Simulation summary

the reaction HfH(NH2)* → HfH* + NH2* on Hf/N-terminated HfN(100) by rev-vdW-DF2 → Hf–N distance in the transition state, breaking bond 3.14 Å, abs(ν_imag) at the TS, rigid slab 148 1/cm, net QTAIM charge on the adsorbate in the transition state -0.62 e, zero-point vibrational energy correction to the forward reaction barrier 0.00 eV